Computed values

* an O vacancy with added 2 H near the interface of amorphous SiO2 on β-Ga2O3(-201), 1.0 Å into the β-Ga2O3 from interface 1: HSE06 (remark: one site in one model; not checked against measurements) binding energy (positive if bound) relative to 2 separate atoms of interstitial H 5.2 Å into the β-Ga2O3 (Fermi level at the CBM of β-Ga2O3) 1.49 eV